| Crystal | Symmetry | Case | Theory | Remark | Result |
|---|---|---|---|---|---|
| wurtzite AlN | P63mc | P on N's site, charge +1, 1 unpaired electron, no free-carrier scattering, 1e20 defects/cm³, averaged over directions | PBEsol (partly with r²SCAN force constants) + T-matrix and Boltzmann transport | the same calculation in r2SCAN missed its lab check on dopants that give free carriers; the defect's scattering is probably a little low; leaves out scattering by the defect's spin or reorientation; sensitive to a small gap between the defect's levels | kL (T = 300 K, boundary scattering length 20 nm) 24.6 W/m·K; kL (T = 300 K, boundary scattering length 100 nm) 44.5 W/m·K; kL (T = 300 K, boundary scattering length 1000 nm) 63.4 W/m·K |
| the aqueous cleavage of the Mo-O bond of MoO2(OH)-OMoO2OH (a cluster model of MoO3) by H2SO4 | - | 3 further explicit waters, etchant at 1 mol/L, its parts already together, a path on which the metal first binds the new group | ωB97M-V/C-PCM//B3LYP-D4 | this method missed its lab check; includes the metal's uptake of water; the metal may hold too few waters; forms with a further bridge, which can be much lower, were left out | relative Gibbs energy of the pre-reactive complex (25 °C, separated reactants as zero) 23.2 kJ mol⁻¹; Gibbs free energy change at 25 °C from the separated reactants to transition state 1 (Mo-O bond-forming step) 61.5 kJ mol⁻¹; ΔG(separated reactants → intermediate) at 25 °C, with the bond still intact and a new ligand other than water on the metal -30.8 kJ mol⁻¹; free energy of the product complex with respect to the isolated reactants at 25 °C 42.1 kJ mol⁻¹ |
| wz-AlN with a cation-site In concentration of 8.33% | - | (0001) film at -1% biaxial strain, one quasi-random Al44In4N48 cell | DFT (LDA) | the same calculation in r2SCAN+rVV10 missed its lab check | kt² 5.4 % |
| CoCl2(10-14) facet | - | ligand transfer Cl* + HCOOH → HCOO* + HCl, which hands HCOO to a top Co atom (originally bonded to 5 Cl), 1.49 nm² cell | r²SCAN+rVV10 | - | d(O–Co) of the new bond in the product 1.92 Å |